Computed values

We ran r2SCAN+rVV10 on the (010) surface of C6Te2F12 (P21/c) and found that its surface energy is 0.1 J/m².
When the (110) face of MnFeCo2 (Fm-3m) is calculated with r²SCAN, the surface energy is 2.6 J/m².
We ran r²SCAN on the (21-31) surface of CeRh3B2 (P6/mmm) and found that its surface energy is 1.9 J/m².
When the (211) face of CaSn3 (Pm-3m) is calculated with r²SCAN, the surface energy is 0.5 J/m².
We ran r²SCAN on the (100) surface of Ag16AlB15Se32 (I-4) and found that its surface energy is 0.5 J/m².
When the (001) face of CaPb7Ti12O32 (Cm) is calculated with r2SCAN+rVV10, the surface energy is 0.3 J/m².
We ran r²SCAN on the (150) face of TbMgGa3 (Cmcm) and found that its surface energy is 0.9 J/m².
We ran r²SCAN on the (110) face of TiCoRuAl (F-43m) (spin polarization neglected) and found that its surface energy is 2.8 J/m².
When the (101) face of MgTi2N3 (Pnma) is calculated with r²SCAN, the surface energy is 1.5 J/m².
We ran r2SCAN+rVV10 on the (010) face of Ag2HgSnSeS3 (P1) and found that its surface energy is 0.4 J/m².
We ran PBEsol on the (231) face of IrZn4 (I4/m) and found that its surface energy is 1.3 J/m².
When the (130) surface of RbPbBr3 (Cmcm) is calculated with r2SCAN+rVV10, the surface energy is 0.2 J/m².
When the (-111) face of BiInTa2O8 (P-1) is calculated with r²SCAN, the surface energy is 1.0 J/m².
When the (301) face of Nb4W5 (I4/mmm) is calculated with r²SCAN, the surface energy is 2.9 J/m².
We ran r2SCAN+U on the (10-1) face of Na3TlFe2O6 (C2/m) and found that its surface energy is 0.6 J/m².
We ran r²SCAN on the (110) face of Sc3TlN (Pm-3m) and found that its surface energy is 1.8 J/m².
When the (10-2) surface of Ca2Ga2GeO7 (P21) is calculated with r2SCAN+rVV10, the surface energy is 1.1 J/m².
When the (211) face of ordered PbZr0.5Ti0.5O3 (I4mm) is calculated with r²SCAN (remark: perhaps lowered by a distortion), the surface energy is 1.0 J/m².
We ran r2SCAN+U on the (11-1) face of BiMnO(AsO4) (P-1) and found that its surface energy is 0.6 J/m².
When the (114) surface of NdGaSb2 (I-42d) is calculated with r2SCAN+rVV10, the surface energy is 0.9 J/m².
When the (321) surface of ErMo2Al4 (I4/mmm) is calculated with r²SCAN, the surface energy is 2.0 J/m².
We ran r²SCAN on the (-121) surface of Be8Sn7SiAs12P4 (P1) and found that its surface energy is 0.9 J/m².
We ran r2SCAN+rVV10 on the (112) face of SrSi2B2O8 (P-1) and found that its surface energy is 1.0 J/m².
We ran RPBE on the (101) surface of Fe3Co (P4/mmm) and found that its surface energy is 2.3 J/m².